First-principles data

| Compound | Symmetry | Theory | Share of sunlight that a flat surface absorbs [%] | Plasmonic quality −ε1/ε2 at 633 nm | Reflectance at 633 nm [%] | Transmittance of daylight through a film 10 nm thick [%] |
|---|---|---|---|---|---|---|
| tetragonal PdPtIn4 | P4/mmm | r2SCAN | 24 | 1.69 | 76 | 46 |